Computed values

Task: estimate the r²SCAN result for a Si_3≡Si• centre near the interface of SiO2 on Si0.75Ge0.25(001) strained to Si (0.8 Å into the Si0.75Ge0.25 from interface 2, total charge 0, reaction: Si• + NH3 → Si-NH2 + H) (remark: one path at one site in one model; the bonds that change differ from those named; the released atom ends up bonded, not free; the products have a lower arrangement; not checked against measurements).
Answer: energy of the final state relative to the neutral dangling bond alone and NH3 in the gas 0.40 eV